DFT results

ordered Mg0.25Cd0.5Hg0.25S (I-42m, no. 121), -0.8% axial strain in the [100] direction | vdW-DF3-opt2 | theoretical smallest direct gap 1.055 eV